DFT results

We ran hybrid DFT (HSE06) on In₃BP₃As [R3m] and found that its computed E_g is 0.00 eV. When AuGeP [R3m] is calculated with BEEF-vdW (remark: without LO-TO splitting), the top zone-centre optical mode is 429 cm⁻¹. When Na2ZnSiSe2S2 [C2] is calculated with DFT (PBEsol), the S-wave velocity of the polycrystalline material is 2.013 km s⁻¹ and the elastic-constant Debye temperature T_D is 236.0 K. We ran PET-MAD-S 1.6 (machine-learned potential) on V₄Rh₄Zn₃In [I4mm] (remark: doubtful: the cell and its end members may not have kept one structure) and found that its mixing enthalpy with respect to P4/nmm VRhZn and P4/nmm VRhIn is 15.37 meV per atom. When Ti2AlSn [I-4m2] is calculated with DFT (r2SCAN), the unit-cell parameter a is 3.965 angstrom, the unit cell dimension c is 8.987 angstrom, the density is 5.676 g/cm^3 and the mean NN distance is 2.804 angstrom. We ran DFT (r2SCAN) on NiAgIn4 [P4/mmm] and found that its electronic density of states near the Fermi level (within about 0.2 eV) is 0.361 states/eV per atom. We ran GW (G0W0 from HSE06) on RbGaAsH [P3m1] (on the lattice of RbAlAsH) and found that its computed E_g is 2.21 eV. We ran DFT (r2SCAN) on LaPdGa₂Si [I4mm] and found that its electronic density of states near the Fermi level (within about 0.2 eV) is 0.309 states/eV per atom, its Drude plasma energy ħω_p averaged over directions is 4.158 eV, its in-plane Drude plasma frequency is 4.196 eV, its c-axis unscreened plasma energy is 4.079 eV, its orientation-averaged ρλ product is 19.89 10⁻¹⁶ Ω m² and its resistivity–mean free path product in the basal plane is 19.70 10⁻¹⁶ Ω m².